{"compound": "B1-MoN", "method": "optB88-vdW", "DOS near EF (about ±0.2 eV) [states/eV per atom]": 0.897, "mean Fermi velocity ⟨vF⟩ [10⁵ m/s]": 5.755}
{"compound": "AuCu2In", "space_group": "F-43m", "method": "r²SCAN+rVV10", "DOS near EF (about ±0.2 eV) [states/eV per atom]": 0.260, "mean Fermi velocity ⟨vF⟩ [10⁵ m/s]": 13.22}
{"compound": "intermetallic PdPt2", "space_group": "No. 164", "method": "DFT (r2SCAN)", "DOS near EF (about ±0.2 eV) [states/eV per atom]": 1.771, "mean Fermi velocity ⟨vF⟩ [10⁵ m/s]": 3.495}
{"compound": "intermetallic Ti6InPb", "space_group": "No. 187", "method": "DFT-LDA", "remark": "doubtful", "DOS near EF (about ±0.2 eV) [states/eV per atom]": 0.862}
{"compound": "ZrNb4C2N3", "space_group": "No. 166", "system": "at 5 GPa", "method": "DFT (PBE)", "DOS near EF (about ±0.2 eV) [states/eV per atom]": 0.411}
{"compound": "cobalt silicide (Co2Si)", "space_group": "No. 194", "system": "at 6 GPa", "method": "DFT-LDA", "DOS near EF (about ±0.2 eV) [states/eV per atom]": 0.867}
{"compound": "intermetallic Ti7V", "space_group": "No. 187", "method": "DFT (PBEsol)", "DOS near EF (about ±0.2 eV) [states/eV per atom]": 1.349}
{"compound": "Ni3Sn4", "space_group": "C2/m", "system": "-0.5% biaxial strain in the (001) plane", "method": "DFT (PBEsol)", "DOS near EF (about ±0.2 eV) [states/eV per atom]": 0.401, "energy relative to the unstrained structure [meV/atom]": 0.554, "average in-plane normal stress (+ tensile, − compressive) [GPa]": -0.960}
{"compound": "intermetallic MoRu2Al", "space_group": "No. 225", "method": "r²SCAN+SOC", "DOS near EF (about ±0.2 eV) [states/eV per atom]": 0.962, "mean Fermi velocity ⟨vF⟩ [10⁵ m/s]": 2.387}
{"compound": "ordered Hf0.25Ti0.75Si", "space_group": "No. 6", "system": "+2% biaxial strain in the (001) plane, other dimensions held", "method": "DFT-LDA", "DOS near EF (about ±0.2 eV) [states/eV per atom]": 0.322}
{"compound": "Si5C3Ge2", "space_group": "No. 8", "method": "DFT (PBEsol)", "DOS near EF (about ±0.2 eV) [states/eV per atom]": 0.175}
{"compound": "tungsten vanadium selenide (WVSe4)", "space_group": "No. 187", "method": "DFT (r2SCAN)", "DOS near EF (about ±0.2 eV) [states/eV per atom]": 0.094, "spin polarization ratio near the Fermi energy [%]": -44.29, "largest on-site spin moment [μB]": 1.002}